DFT results

According to TASK, a P-for-O substitution (site 2 of 3) in thortveitite-type scandium pyrogermanate (C2/m) (1 in 21) has a M_tot per cell of 1 Bohr magnetons and a maximum local spin moment of 0.395 Bohr magnetons.
According to N12, a neutral Ba-on-K antisite in K2BaCuN6O12 (Fmmm) (44-atom cell) has a M_tot per cell of 1.001 Bohr magnetons and a maximum local spin moment of 0.263 Bohr magnetons.
According to mTASK, a Cl-for-O substitution (site 3 of 5) in orthorhombic lead scandium tantalate (Pb2ScTaO6) (Pmm2) (16.7% Cl) has a M_tot per cell of 1 Bohr magnetons and a maximum local spin moment of 0.190 Bohr magnetons.
According to LDA, a Se-for-Ga substitution in zinc blende gallium phosphide (12.5% Se) (remark: doubtful) has a M_tot per cell of 0.363 Bohr magnetons and a maximum local spin moment of 0.050 Bohr magnetons.
At the GGA-PBEsol level, a neutral Br monovacancy (site 2 of 2) in rhombohedral NiSc7Br12 (R-3) (40-atom cell) shows a M_tot per cell of 2.989 Bohr magnetons and a maximum local spin moment of 0.565 Bohr magnetons.
According to LDA, a Mo-for-Ti substitution in ilmenite nickel(II) titanate (7.14% Mo) (remark: not the ground state; doubtful) has a M_tot per cell of 26 Bohr magnetons and a maximum local spin moment of 1.485 Bohr magnetons.
According to LDA, an As-for-S substitution (site 2 of 3) in a sheet of ordered SnS1.2Se0.8 (1 in 12) (remark: doubtful) has a M_tot per cell of 0.333 Bohr magnetons and a maximum local spin moment of 0.105 Bohr magnetons.
According to r2SCAN+D4, Bi substituting for Mg in Rb3MgH5 (I4/mcm) (1 in 4) has a M_tot per cell of 1 Bohr magnetons and a maximum local spin moment of 0.257 Bohr magnetons.
At the LDA level, a Fe-for-Al substitution in scandium aluminate perovskite (1 in 8) shows a M_tot per cell of 5 Bohr magnetons and a maximum local spin moment of 4.077 Bohr magnetons.
According to GGA-PBEsol, a neutral Ag monovacancy (site 2 of 2) in rhombohedral BiTlAg2Cl6 (R3) (30-atom cell) (remark: doubtful) has a M_tot per cell of 0.332 Bohr magnetons and a maximum local spin moment of 0.043 Bohr magnetons.
At the GGA-PBEsol level, a Mo-for-Bi substitution (6-fold site) in β-bismuth niobate (1 in 4) shows a M_tot per cell of 3 Bohr magnetons and a maximum local spin moment of 1.554 Bohr magnetons.
At the LDA level, a Sc-for-Ta substitution in trirutile-type nickel tantalate (1 in 8) shows a M_tot per cell of 6.003 Bohr magnetons and a maximum local spin moment of 1.494 Bohr magnetons.
According to r2SCAN+rVV10, Te substituting for I (4-fold site) in RbMnI3 (P-1) (1 in 18) has a M_tot per cell of 1 Bohr magnetons and a maximum local spin moment of 4.485 Bohr magnetons.
At the r2SCAN+D3(BJ) level, neutral Cu in an interstitial position in triclinic ZrBr2I2 (P-1) (30-atom cell) shows a M_tot per cell of 1 Bohr magnetons and a maximum local spin moment of 0.282 Bohr magnetons.
According to optB86b-vdW, a Se-for-Cl substitution (site 1 of 2) in rhombohedral CaNa2GeCl6 (R3) (1 in 24) has a M_tot per cell of 0.998 Bohr magnetons and a maximum local spin moment of 0.261 Bohr magnetons.
According to mBJ, a N-for-O substitution in O3-lithium chromium oxide (1 in 14) (remark: not the ground state) has a M_tot per cell of 20 Bohr magnetons and a maximum local spin moment of 2.723 Bohr magnetons.
According to vdW-DF-cx, a neutral Al monovacancy (site 1 of 3) in monoclinic Al3Sc4N7 (Cm) (42-atom cell) (remark: doubtful) has a M_tot per cell of 1.092 Bohr magnetons.
According to r2SCAN+rVV10, Ge substituting for Ga in a sheet of HgGaTeI (1 in 9) (remark: doubtful: the moment doesn't fit the electron count, so bands are partly filled on this k-mesh) has a M_tot per cell of 0.500 Bohr magnetons and a maximum local spin moment of 0.059 Bohr magnetons.
According to GGA-PBEsol, a Cr-for-Mg substitution in NiAs-type magnesium telluride (P63/mmc) (1 in 24) has a M_tot per cell of 4 Bohr magnetons and a maximum local spin moment of 3.698 Bohr magnetons.
At the SOGGA11 level, Lu substituting for Hf in cotunnite HfO2 (Pnma) (1 in 8) (remark: doubtful) shows a M_tot per cell of 0.020 Bohr magnetons and a maximum local spin moment of 0.003 Bohr magnetons.
At the N12 level, a Li-for-Mo substitution (site 1 of 2) in α-nickel molybdate (C2/m) (1 in 4) shows a M_tot per cell of 7.001 Bohr magnetons and a maximum local spin moment of 1.444 Bohr magnetons.
According to GGA-PBEsol, a neutral F vacancy in a sheet of ZrP2O6F2 (33-atom cell) has a M_tot per cell of 1 Bohr magnetons and a maximum local spin moment of 0.146 Bohr magnetons.
At the SCAN+rVV10 level, Br substituting for S in UOS (P4/nmm) (1 in 8) shows a M_tot per cell of 16.95 Bohr magnetons and a maximum local spin moment of 2.175 Bohr magnetons.
At the PBEsol+SOC level, a neutral P monovacancy in trigonal B6PAs3Sb2 (P3m1) (48-atom cell) shows a M_tot per cell of 1.001 Bohr magnetons and a maximum absolute m_orb over all atomic sites of 0.000 Bohr magnetons.
According to LDA, a W-for-Sc substitution in B2 CoSc (1 in 16) (remark: doubtful: the moment doesn't fit the electron count, so bands are partly filled on this k-mesh) has a M_tot per cell of 3.693 Bohr magnetons and a maximum local spin moment of 0.327 Bohr magnetons.
At the OFR2 level, Gd substituting for Y (site 2 of 3) in monoclinic Y2O3 (C2/m) (1 in 18) shows a M_tot per cell of 7 Bohr magnetons and a maximum local spin moment of 6.641 Bohr magnetons.
According to rVV10, a neutral Tl monovacancy in orthorhombic Tl2CaO4 (Cmcm) (42-atom cell) (remark: doubtful) has a M_tot per cell of 0.335 Bohr magnetons and a maximum local spin moment of 0.046 Bohr magnetons.
At the rMS-RPBEl level, neutral interstitial P in tetragonal ordered AlP0.8Sb0.2 (I-4) (40-atom cell) shows a M_tot per cell of 1 Bohr magnetons and a maximum local spin moment of 0.252 Bohr magnetons.
At the r²SCAN level, a Co-for-Cu substitution in hexagonal CuLaO2 (P63/mmc) (1 in 8) shows a M_tot per cell of 2 Bohr magnetons and a maximum local spin moment of 1.937 Bohr magnetons.
According to r2SCAN+rVV10, an As-for-O substitution (site 3 of 3) in triclinic RuLaBa2O6 (P-1) (1 in 18) (remark: not the ground state) has a M_tot per cell of 8 Bohr magnetons and a maximum local spin moment of 1.648 Bohr magnetons.
According to GGA-PBEsol, a Ti-for-Ba substitution (9-fold site) in orthorhombic barium disilicide (Pnma) (1 in 8) has a M_tot per cell of 1.998 Bohr magnetons and a maximum local spin moment of 1.099 Bohr magnetons.
According to optPBE-vdW, C substituting for O (site 2 of 4) in α-Cu3V2O8 (P-1) (1 in 16) has a M_tot per cell of 1.999 Bohr magnetons and a maximum local spin moment of 0.490 Bohr magnetons.